DFT results

Formula	Space group	System	Method	Result
Li5Cu4P6	Immm, no. 71	-	r2SCAN meta-GGA	electrons per atom (filled shells, Cu 3d) 9.7; band centre from the Fermi level (filled shells, Cu 3d) -3.57 eV; electrons per atom (filled shells, P 3p) 4.1; band centre from the Fermi level (filled shells, P 3p) -3.94 eV
La2ScSnO	P4/mmm, no. 123	Mössbauer hyperfine parameters of 119Sn	r2SCAN meta-GGA	isomer shift against CaSnO3 or SnO2 (Sn) 1.84 mm/s; quadrupole splitting (Sn) 0.81 mm/s; field gradient Vzz (Sn) -9.72 ×10²¹ V/m²; field gradient's asymmetry (Sn) 0.00
CsBa2Br5	P21/c	-	r2SCAN+rVV10 shifted to the HSE06 gap	refractive index at 589 nm (nearly perpendicular to the ab plane) 1.83; refractive index at 589 nm (along b) 1.83; refractive index at 589 nm (at 9° from a) 1.84
KAgVBr6	C2, no. 5	-	r2SCAN+U+rVV10	net moment 0.00 μB/atom
Ca3Cu2Ge2P4	P-3m1, no. 164	-	r2SCAN+rVV10	interband ε2 (0.5 eV) 1.5; interband ε2 (0.75 eV) 0.73; interband ε2 (1 eV) 1.0; interband ε2 (1.25 eV) 1.5; interband ε2 (1.5 eV) 1.8; interband ε2 (2 eV) 5.2
K3GaSe3	C2/m, no. 12	-	r2SCAN+rVV10	electron density of states mass 0.30 m_e; effective density of conduction states at 300 K 4.1e+18 per cm³; distance to the next conduction band 0.76 eV; hole mass 2.5 m_e; hole density of states mass 2.2 m_e; effective density of valence states at 300 K 8.5e+19 per cm³
Y5RhSe4	I4/mmm, no. 139	-	r2SCAN meta-GGA	volume 23.9 Å³/atom
GSO (gadolinium oxyorthosilicate)	-	-	r2SCAN meta-GGA	bulk over shear modulus 2.38; longitudinal sound speed 5.62 km/s; transverse sound speed 2.92 km/s; mean sound speed 3.27 km/s; Debye temperature 414 K; minimum lattice thermal conductivity 1.2 W/(m K)
PaNpZr2N4	P2/m	-	r2SCAN meta-GGA	energy of formation -1.84 eV/atom
TaNi3Zn2	P4/mmm, no. 123	-	r2SCAN meta-GGA	reflectance (450 nm) 49 %; reflectance (550 nm) 55 %; reflectance (633 nm) 63 %; reflectance (650 nm) 63 %
C5H7N3O3	P21/c, no. 14	-	r2SCAN+rVV10 shifted to the HSE06 gap	refractive index at 589 nm (along b) 1.52; refractive index at 589 nm (at 4° from c) 1.77; refractive index at 589 nm (nearly perpendicular to the bc plane) 2.06
Cs3Bi (cesium bismuthide)	Fm-3m, no. 225	-	r2SCAN+rVV10	electrons per atom (filled shells, Cs 5p) 6.0; band centre from the valence band top (filled shells, Cs 5p) -10.17 eV; electrons per atom (filled shells, Bi 6s) 1.8; band centre from the valence band top (filled shells, Bi 6s) -8.95 eV; electrons per atom (filled shells, Bi 6p) 4.8; band centre from the valence band top (filled shells, Bi 6p) -0.45 eV
SrSc2(SeO3)4	P-1, no. 2	-	r2SCAN shifted to the HSE06 gap	onset of direct absorption at 1 per μm 5.70 eV; calculated onset above band gap 0.07 eV; onset of direct absorption at 10 per μm 6.07 eV; direct absorption at 589 nm 0.00 per μm; efficiency of an ideal solar cell 0.5 μm thick by direct absorption 0.0 %
CaSc3Se4	Cmmm, no. 65	-	r2SCAN meta-GGA	elastic constant (C11) 133 GPa; elastic constant (C12) 24.1 GPa; elastic constant (C13) 74.6 GPa; elastic constant (C22) 184 GPa; elastic constant (C23) 23.4 GPa; elastic constant (C33) 133 GPa
SrRhPtSn2	P4/nmm, no. 129	-	r2SCAN meta-GGA	reflectance (450 nm) 51 %; reflectance (550 nm) 61 %; reflectance (633 nm) 67 %; reflectance (650 nm) 67 %
Sc5GeBi4	I4/m, no. 87	-	r2SCAN+rVV10	electrons per atom (filled shells, Sc 3d) 1.8; band centre from the Fermi level (filled shells, Sc 3d) -1.56 eV; electrons per atom (filled shells, Ge 4s) 1.5; band centre from the Fermi level (filled shells, Ge 4s) -7.82 eV; electrons per atom (filled shells, Ge 4p) 3.4; band centre from the Fermi level (filled shells, Ge 4p) -1.41 eV